GeSiO4 (space group No. 4)
functional: PBE
shortest distance between two atoms: 1.623 Å

PdRuGe2 (space group No. 4)
functional: PBEsol
shortest distance between two atoms: 2.466 Å

chalcopyrite copper gallium disulfide (space group No. 122), (110)-oriented surface, film 11.3 angstroms in thickness
functional: r2SCAN
remark: doubtful
shortest distance between two atoms: 2.168 Å

LiNiO2 (space group C2/m)
functional: PBEsol
shortest distance between two atoms: 1.895 Å

baddeleyite-type titania (space group No. 14)
functional: PBEsol
shortest distance between two atoms: 1.874 Å

Bi2Sb2SeTe5 (space group No. 8)
functional: PBEsol
shortest distance between two atoms: 2.770 Å

baddeleyite-type TaNO
functional: r2SCAN
shortest distance between two atoms: 2.012 Å

Mo5W (space group No. 12)
functional: r2SCAN
shortest distance between two atoms: 2.731 Å

rutile VO2 (space group P42/mnm), (100) surface, 9.1 Å film
functional: LDA
remark: doubtful
shortest distance between two atoms: 1.721 Å

TaBa2LaO6 (space group No. 12)
functional: PBEsol
shortest distance between two atoms: 2.002 Å

KSbSe2 (space group P2/c)
functional: PBE
shortest distance between two atoms: 2.602 Å

GaIn2PAs2 (space group No. 8)
functional: PBEsol
shortest distance between two atoms: 2.355 Å

SnGeSb2Te5 (space group No. 8)
functional: r2SCAN
shortest distance between two atoms: 2.760 Å

SrBa2Si6 (space group No. 12)
functional: PBEsol
shortest distance between two atoms: 2.404 Å

trigonal tellurium, (0001)-oriented surface, film 15.9 angstroms in thickness
functional: LDA
remark: doubtful
shortest distance between two atoms: 2.768 Å

NiCo2Fe2 (space group No. 12)
functional: PBE
shortest distance between two atoms: 2.458 Å